Formula & Symmetry & Case & Theory & Remark & Quadrupole coupling eQVzz/h of ⁴⁷Ti [MHz] \\
\hline
rutile TiO2 & P42/mnm & vacancy of Ti, charge -3, spin 1/2, about C1 symmetry, nucleus: Ti with 6 O at 1.75 to 2.14 Å, 1.98 Å from the atom with the most spin & r2SCAN on HSE06 geometries & this charge is never the stable one; the sign means little, as η is near 1 & 20.5 \\